DFT results

HgSc2Se2Te2 (#5), biaxially strained by +3% in the (001) plane, cell otherwise fixed by PBEsol => energy relative to the unstrained cell 8.655 meV/atom, mean in-plane stress, positive in tension 1.351 GPa